When tetragonal Mo5Si3 (I4/mcm) (r2SCAN structure) is calculated with GGA-PBEsol, the ⟨v<sub>F</sub>⟩ is 3.54 ×10⁵ m/s.

When the reaction Ru(PhEt)(Et-chd) → Ru(PhEt)* + Et-chd (Ru(PhEt)(Et-chd) = (1-ethyl-1,4-cyclohexadiene)(ethylbenzene)ruthenium) at a full inhibitor layer of acetic acid (bound by AcOH + OH* → C2H3O2* + H2O; 3.4 per nm²), less one molecule per cell, on amorphous SiO<sub>2</sub> surface with an OH density of 4.1 nm⁻² (supercell area of 1.45 nm²) is calculated with optB88-vdW//r2SCAN+rVV10 (remark: not checked against measurements; one patch of a glass that a learned potential made; the separated products may be too high; the slab has a lower form), the net reaction energy with reactants and products at infinite separation is 0.93 eV.

When the addition reaction MoOCl<sub>3</sub> + NH<sub>3</sub> → Mo(NH<sub>2</sub>)(OH)Cl<sub>3</sub> in the gas phase is calculated with ωB97X-D3(BJ), the molar reaction entropy Δ<sub>r</sub>S at T = 298 K and p = 1 bar is -161.8 J/(mol K) and the change in zero-point energy on reaction is 7.5 kJ/mol.

When lutetium and niobium co-doped tetragonal-phase HfO<sub>2</sub> (P42/nmc), at 3.12% and 3.12% of cation sites, respectively (cell and ions relaxed to zero stress, single Hf<sub>30</sub>LuNbO<sub>64</sub> SQS cell) is calculated with r²SCAN (remark: not checked against measurements; the atoms moved further after the cell was relaxed, which leaves some stress), the mean high-frequency relative permittivity is 4.75.

We ran DD-PBE0 on r2SCAN geometries on In_i in a-C:H with 36 at.% H (q = +1, midgap Fermi level, mean over the most stable site in each supercell) (remark: not checked against measurements; the glass is a bond-switching model) and found that its E<sub>sol</sub> vs. isolated In atom is -0.25 eV.

When the IrO<sub>2</sub>F + F⁻ channel of DEA to gaseous IrO<sub>2</sub>F<sub>2</sub> is calculated with r2SCAN-D4//ωB97X-D3(BJ) (remark: not checked against measurements), the thermochemical threshold at 0 K is -0.75 eV.

We ran PBEsol on r2SCAN geometries on the point defect Cu<sub>Ti</sub> in TiTaN<sub>2</sub> (titanium tantalum nitride) (I4<sub>1</sub>/amd) (ordered alloy) (remark: not checked against measurements) and found that its E<sub>sol</sub>(Cu), μ_Cu = E<sub>bulk</sub>(Cu), μ_Ti = E<sub>bulk</sub>(Ti) is 4.32 eV.

When layered hexagonal AlN alloyed with Sc (33.3% of the cation sublattice), flat layers imposed (lattice-matched in plane to wurtzite (0001), biaxially strained by +2%, one SQS supercell (Al<sub>32</sub>Sc<sub>16</sub>N<sub>48</sub>)) is calculated with r²SCAN (remark: not checked against measurements), the energy above the wurtzite film is 124.2 meV per formula unit.

When CH<sub>3</sub>CHC(O)CHCCHCHC on the (0001) surface of ruthenium is calculated with rev-vdW-DF2 (remark: this method missed its lab check), the E<sub>f</sub> [CH<sub>4</sub>(g)/H<sub>2</sub>O(g)/H<sub>2</sub>(g) reference] is 6.20 eV.

When a Ga atom (bonded to 5 O; to 4 O without the defect; 2.50 Å from the defect) at interstitial H (charge -1; as a hydroxyl; nearest metals Zn at 2.5 Å, Ga at 2.5 Å, In at 2.8 Å, Zn at 2.8 Å and In at 3.0 Å) in amorphous 2:2:1 indium-gallium-zinc oxide is calculated with LAK on r2SCAN geometries (remark: such values missed their lab check; a learned potential made the glass; metals trap two of the electrons, and in HSE06 such forms are almost never as stable as charge +1; the sign means little, as η is near 1), the ⁷¹Ga quadrupole coupling constant (C_Q) is 11.3 MHz.

When the reaction Si-Si + H2O → Si-OH + H-Si of one molecule with one Si-Si bond in hydrogenated amorphous silicon, with 10% H (modelled as H12Si108) (at one 2.35 Å bond picked as typical, with the attacked Si bonded to 4 Si, and the leaving Si to 4 Si at angles of 98°, 100° and 102° to the bond, before the molecule comes) is calculated with r2SCAN+rVV10 (remark: a learned potential made the glass), the net Bader charge of the silicon atom under attack is 0.03 e and the partial charge (Bader) on the leaving Si is 0.05 e.

We ran rev-vdW-DF2 on CCN adsorbed on Rh(111) (remark: this method missed its lab check) and found that its E<sub>f</sub> [CH<sub>4</sub>(g)/NH<sub>3</sub>(g)/H<sub>2</sub>(g) reference] is 3.70 eV.

We ran GGA-PBEsol on polar o-ZrO<sub>2</sub> with 6.25% of the cations replaced by Er and 1.56% of the O sites left vacant as compensation (cell and ions relaxed to zero stress, single Zr<sub>30</sub>Er<sub>2</sub>O<sub>63</sub> SQS cell) (remark: not checked against measurements; 4f levels left out) and found that its theoretical band gap (counting any defect levels) is 3.33 eV.

We ran r2SCAN+rVV10 on a free-standing (100)-cut membrane of rutile-structured SnO<sub>2</sub> (P42/mnm) comprising 4 cationic layers (clean slab) (remark: not checked against measurements) and found that its magnitude of the in-plane cation–anion polar displacement at the film center is 0.081 angstrom and its magnitude of the relative cation–anion displacement along the surface normal in the middle of the slab is 0.000 angstrom.

When a vacancy of O next to a vacancy of Sc in cubic Sc2O3 (Ia-3) (in its lowest form at each charge) is calculated with DD-r2SCAN (remark: not checked against measurements), the lowest principal value of the elastic dipole tensor for q = -3, E<sub>F</sub> = E<sub>VBM</sub> (positive = expansive) is 7.8 eV, the elastic dipole tensor, middle principal component, q = -3, E<sub>F</sub> at VBM, positive if the defect expands the lattice is 8.1 eV and the largest principal elastic dipole component, q = -3, Fermi level referenced to and set at the VBM (positive sign for lattice dilation) is 16.4 eV.

We ran r2SCAN-D4//ωB97X-D3(BJ) on the gas-phase dissociative ionization e⁻ + Rh(Me-amd)(CO)2 → Rh(CO)2 + Me-amd⁺ (rearranged) + 2 e⁻ (Me-amd: N,N'-dimethylacetamidinato) (remark: not checked against measurements) and found that its thermochemical threshold at 0 K is 12.07 eV.